* GeClI in Pnma: GLLB-SC electron band mass 0.46 mₑ
* digallium trisulfide (Ga2S3) in R-3m, under 3 GPa: r²SCAN+D3(BJ) cell parameter a 3.491 Å, c-axis lattice parameter 25.14 Å, density 4.424 g/cm3, average nearest-neighbor distance 2.374 Å, d_min(Ga–first shell) 2.313 Å, maximum distance from Ga to its first-shell neighbors 2.313 Å; vs experiment: Ga2S3 (α) at ambient pressure: density 3.65 g/cm³
* lead(II) zirconate (PbZrO3) in P21/m, +2.4% uniaxial strain parallel to [010]: DFT-PBEsol (remark: doubtful) hole effective mass (harmonic mean over directions) 1.028 mₑ
* C3H5NTe2 in P-1, under 4 GPa: HSE06+D3 theoretical band gap 1.96 eV
* CoGaAl2 in Cmcm: DFT-PBEsol (remark: without LO-TO splitting) highest Γ-point phonon frequency 408 cm⁻¹
* body-centered cubic argon: HSE06+D3 theoretical band gap 10.16 eV; vs experiment: Ar (fcc, Fm-3m): band gap 14.19 eV
* BaSrNi2Rh4In8 in P2/m, in the BaSrIr2Rh4In8 lattice: DFT-PBEsol density of electronic states g(E) within roughly 0.4 eV on either side of the Fermi level 0.561 states/eV per atom
* CaBi2O4 in Fd-3m: MACE-MPA-0+D3(BJ) (machine-learned potential) atomic volume 17.6 Å³/atom
* Tl-2212 (Ba2CaCu2Tl2O8), +2.4% uniaxial strain parallel to [100]: DFT-r2SCAN c-axis lattice parameter 29.82 Å, density 7.252 g/cm3, average nearest-neighbor distance 2.104 Å, d_min(Cu–first shell) 1.909 Å, maximum distance from Cu to its first-shell neighbors 1.970 Å, mean transverse strain ε_trans -0.694 %; vs experiment: unstrained Ba2CaCu2Tl2O8 (2212, I4/mmm): density 7.46 g/cm³ (theoretical density of ideal crystal); unstrained Ba2CaCu2Tl2O8 (tetragonal, 2212, I4/mmm): a = 3.85, c = 29.4 Å
* SrAuAl2Ge in I4mm, at 0.5 GPa: DFT-HSE06 theoretical band gap 0.00 eV
* Cu2ZnGeS2Te2 in C2: HSEsol+SOC theoretical minimum direct band gap 0.947 eV
* Pb3WO6 in Fm-3m: mBJ electron band mass 0.51 mₑ
* ordered Mg0.5Hg0.5Se in Pm: DFT-PBEsol atomic volume 27.5 Å³/atom
* C22H24S2 in P-1, under 0.5 GPa: HSE06+D3 theoretical band gap 3.49 eV
* pyrochlore calcium pyrotantalate, +0.5% uniaxial strain parallel to [110]: DD-RSH-CAM theoretical band gap 4.55 eV
* ordered SnSe0.75Te0.25 in Cmmm, (010) biaxial strain, ε = +1.2%: PET-OMat-S (machine-learned potential) atomic volume 29.7 Å³/atom
* CoGaO3 in P63/mmc: DFT-PBEsol median optical transition energy E_med 3.310 eV
* Pb2LiCuS2F2 in P-4m2: DFT-HSE06 atomic volume 17.4 Å³/atom
* CsAuS2 in Cmcm: MACE-MPA-0 (machine-learned potential) (remark: without LO-TO splitting) highest Γ-point phonon frequency 298 cm⁻¹
* W2Pt2AlCu in P21/m, (001) biaxial strain, ε = -2%: DFT-r2SCAN theoretical band gap 0.00 eV
* YNi2B2 in Fddd, -1% uniaxial strain parallel to [001]: DFT-r2SCAN density of electronic states g(E) within roughly 0.2 eV on either side of the Fermi level 0.482 states/eV per atom, energy difference ΔE with respect to the unstrained lattice 0.374 meV atom⁻¹, uniaxial stress (tension positive) -1.206 GPa
* Y2Ni6AlTl3 in C2/m, +2% biaxial strain in the (100) plane: DFT-r2SCAN density of electronic states g(E) within roughly 0.4 eV on either side of the Fermi level 0.824 states/eV per atom, energy difference ΔE with respect to the unstrained lattice 4.425 meV atom⁻¹, direction-averaged in-plane stress σ_ip (positive for tension) 2.039 GPa
* MgHg2Zn2Te5 in C2: DFT-PBEsol (remark: doubtful: it relaxed to a cell whose proportions differ from the given one's by over 8%) energy per atom referenced to the I-4m2 atomic arrangement 0.647 meV atom⁻¹
* Co3Al2B2 in Cmmm: DFT (LDA) density of electronic states g(E) within roughly 0.2 eV on either side of the Fermi level 0.647 states/eV per atom